Calculated properties

DFT (r2SCAN) predicts that CuMgVO₄(OH) (P2₁2₁2₁, orthorhombic) (temperature: 300) (remark: without scattering by spins) has a r2SCAN Boltzmann-transport lattice thermal conductivity κ_l along the best-conducting direction at 300 K of 2.00 W/(m K), a mean κ_lat at 300 K with no phonon–isotope scattering (r2SCAN phonon BTE) of 1.68 W/(m K), a lattice thermal conductivity κ_a at 300 K from r2SCAN BTE calculations of 1.57 W/(m K), a phonon thermal conductivity along b at 300 K from r²SCAN Boltzmann transport calculations of 2.00 W/(m K) and a c-axis lattice thermal conductivity at 300 K from the Boltzmann transport equation with r2SCAN of 1.43 W/(m K).